Computed values

Ca7MgZr8(BO3)16 (R-3), (10-14) surface; DFT-r2SCAN; surface formation energy: 0.9 J/m^2
rhombohedral MnCo3Si4 (01-12) surface (R3); DFT-r2SCAN; surface formation energy: 1.9 J/m^2
orthorhombic Ir3Si2 (Pnma); DFT-r2SCAN; ΔEf: -0.4 eV per atom
CaMo16O44 (R-3); DFT-r2SCAN; ΔEf: -2.2 eV per atom
D019 Co3Pt (0001) surface (P63/mmc); DFT-r2SCAN (remark: on (0001), C next to Co and Pt, O to Co); r2SCAN CO2(g) dissociative chemisorption barrier: 0.304 eV
orthorhombic HfZr2N (010) surface (Cmc21); DFT-r2SCAN; r2SCAN-calculated fluorine adsorption energy ΔE_F: -2.983 eV
orthorhombic Zr3O3N2 (Cmcm); DFT-HSE06; magnetic moment per atom: 0.0 μ_B/atom
monoclinic Mg16Cr7PN24 (Pm); DFT-r2SCAN; volume: 12 A^3/atom
tetragonal RbNaSmNbO5 (P4/nmm); DFT-r2SCAN; crystal density: 5.29 g/cm3; energy above the lowest-energy combination of other phases: -36 meV atom⁻¹
rhombohedral LiSbS2 (R-3); r2SCAN+rVV10; ΔEf: -0.8 eV per atom
rhombohedral La3SnO6 (R-3), hydrogen interstitial defect; the study of a defect (r2SCAN, against HSE06's band edges); defect formation energy at mid-gap under the most favorable growth conditions: 0.31 eV
hexagonal Tb10In3Sb3 (P-62m); r2SCAN+rVV10, for its lowest face; surface energy: 1.06 J/m^2; work function: 3.09 eV
tetragonal GaSb (P4/nmm); r2SCAN+rVV10; magnetic moment per atom: 0.0 μ_B/atom
Y4As2O (I4/mmm); r2SCAN+rVV10; magnetic moment per atom: 0.0 μ_B/atom
cubic Mg6Bi2PN (Fm-3m); DFT-HSE06; calculated bandgap: 1.0 eV
tetragonal SrCu2O2 (I41/amd); r2SCANh; ΔEf: -1.5 eV per atom